{"formula": "first intermediate along the pathway for aqueous Al–P cleavage by HCl in AlP modeled as the AlCl2(H2O)-PH2 cluster", "case": "3 further explicit waters, etchant at 1 mol/L, its parts already together, a path on which the metal first binds the new group; at this point: with the bond whole and no new group other than water on the metal", "xc": "ωB97M-V/SMD//B3LYP-D4", "Al-P Wiberg bond order (bond to the leaving group)": 0.48, "intrinsic atomic orbital charge on the central Al [e]": 1.09, "intrinsic atomic orbital charge on the leaving P [e]": 0.24}